First-principles data

formula	symmetry	method	density of electronic states g(E) within roughly 0.4 eV on either side of the Fermi level [states/eV per atom]
hexagonal MgSc₅	P6̄m2	hybrid DFT (HSE06)	1.141